Crystal & Space group & System & Method & Remark & Result \\
\hline
ordered Si$_{3.5}$Ge$_{0.5}$C$_3$ & Cm & - & DFT (PBE) & - & electronic density of states near the Fermi level (within about 0.4 eV) 0.075 states/eV per atom \\
L10 NiFe & - & (101) surface, 12.1 Å slab & DFT (PBE) & doubtful: it includes the strain energy of another functional's geometry & E$_{surf}$ 2.15 J m⁻² \\